First-principles data

The reaction Si-O + H2O → Si-OH + H-O of one molecule with one Si-O bond in SiO2 in a low-density amorphous state (at one 1.61 Å bond picked as typical, with the attacked Si bonded to 4 O, and the leaving O to 2 Si at an angle of 146° to the bond, with the molecule beside it, before it reacts) was studied in r²SCAN+rVV10 (remark: the glass is a bond-switching model), where its d(Si–O) between the attacked and leaving atoms equals 1.61 Å, its Si(attacked)–O(molecule) distance equals 3.77 Å, its separation between the incoming molecule's O and the transferred H equals 0.97 Å and its internuclear distance r from the migrating H to the leaving-group O equals 5.28 Å. The reaction Si-O + NH3 → Si-NH2 + H-O of one molecule with one Si-O bond in p-OSG (SiCOH) with 2 CH3 per 3 Si (cell composition Si27C18O45H54) (at one 1.64 Å bond picked for a low transition state, with the attacked Si bonded to 3 O and 1 C, and the leaving O to 2 Si at an angle of 131° to the bond, in the product) was studied in r²SCAN+rVV10 (remark: the glass is a bond-switching model), where its d(Si–O) between the attacked and leaving atoms equals 3.45 Å, its Si(attacked)–N(molecule) distance equals 1.74 Å, its separation between the incoming molecule's N and the transferred H equals 1.68 Å and its internuclear distance r from the migrating H to the leaving-group O equals 1.01 Å. Within r²SCAN+rVV10, the reaction Si-O + H2O → Si-OH + H-O of one molecule with one Si-O bond in organosilicate glass (SiCOH) with 25% of its bridges as Si-CH2-Si (Si32C16O48H32 model) (at one 1.63 Å bond picked for a low transition state, with the attacked Si bonded to 3 O and 1 C, and the leaving O to 2 Si at an angle of 138° to the bond, at the transition state) (remark: the glass is a bond-switching model; the highest of 2 saddles) is found to have a d(Si–O) between the attacked and leaving atoms of 2.26 Å, a Si(attacked)–O(molecule) distance of 1.71 Å, a separation between the incoming molecule's O and the transferred H of 1.78 Å and an internuclear distance r from the migrating H to the leaving-group O of 0.98 Å. The reaction Si-OH + NH3 → Si-NH2 + H2O of one molecule with one Si-OH bond in a-SiO2 with OH:Si = 1:6 (Si36O75H6 cell) (at one 1.61 Å bond picked for a low transition state, with the attacked Si bonded to 4 O, and the leaving O to 1 H and 1 Si at an angle of 131° to the bond, with the molecule beside it, before it reacts) was studied in r²SCAN+rVV10 (remark: the glass is a bond-switching model), where its d(Si–O) between the attacked and leaving atoms equals 1.61 Å, its Si(attacked)–N(molecule) distance equals 3.96 Å, its separation between the incoming molecule's N and the transferred H equals 1.02 Å and its internuclear distance r from the migrating H to the leaving-group O equals 3.87 Å.